| formula | system | method | remark | pair potential V(r) at r = 1.5 Å [eV] | pair potential V(r) at r = 1.6 Å [eV] |
|---|---|---|---|---|---|
| pair of neutral C and Br atoms in vacuum | lowest electronic state found, relative to the separated-atom limit | scalar-relativistic r²SCAN | not checked against measurements | -1.875 | -3.029 |